Calculated properties

Compound & Case & Theory & Remark & Bader charge of the attacked Hf [e] & Bader charge of the leaving O [e] & Bader charge of the molecule's attacking H [e] & Bader charge of the transferred H [e] \\
\hline
HfAl$_2$O$_5$ glass & reaction Hf-O + H2 → Hf-H + H-O of one molecule with one Hf-O bond, representative Hf–O bond of 2.11 Å, attacked Hf 7-coordinated by O, leaving O bonded to 2 Al and 1 Hf at 100° and 101° to the bond, reactant complex with the molecule alongside & r2SCAN+rVV10 & a learned potential made the glass; other bonds change too & 2.63 & -1.54 & 0.00 & -0.04 \\